Computed values

According to DFT-r2SCAN, ZnSeO3 [Pnma, No. 62] has a ⟨q_Bader⟩(Zn) of 1.41 e, a ⟨q_Bader⟩(Se) of 2.08 e and a ⟨q_Bader⟩(O) of -1.16 e.

According to r2SCAN+rVV10, RbSr2US5 [Immm, No. 71] has a V/N of 29.6 A^3/atom.

According to r2SCAN+rVV10, AgBiMgCl6 [P-31c] has a centroid of the occupied Cl 3p PDOS (E_VBM = 0) of -2.45 eV.

According to DFT-r2SCAN, Ag3Au12Al [P4/mmm] has a worst-axis resistivity scaling figure of merit ρ0 × λ of 12.3 ×10⁻¹⁶ Ω m².